DFT results

compound, space group, functional, remark, result
rhombohedral Li2ZrCl6, #148, SevenNet-l3i5+D3(BJ) (machine-learned potential), -, elastic modulus C44 5.04 GPa; Poisson's ratio νH in the Hill approximation 0.219
orthorhombic La4CuIn3, #25, HISS+SOC, -, D(E) averaged from about 0.2 eV below to about 0.2 eV above EF 0.671 states/eV per atom
monoclinic CdZn3SSe3, #8, PBEsol, -, min. optical phonon freq. at Γ (imag. as negative) 42.14 cm-1
hexagonal Si5C, #187, GFN1-xTB (tight binding), without LO-TO splitting, highest optical phonon frequency at Γ 648 cm-1
tetragonal MgHgSiGeAs4, #82, AM05, -, V/N 24.4 Å^3/atom
NbRh2Zn, Immm, WC, -, calculated bandgap energy 0.00 eV
orthorhombic V2Ru5Ir, #38, HSE06, -, D(E) averaged from about 0.2 eV below to about 0.2 eV above EF 0.863 states/eV per atom
orthorhombic ordered ZnS0.5Se0.5, #31, r2SCAN, -, formation enthalpy -0.91 eV per atom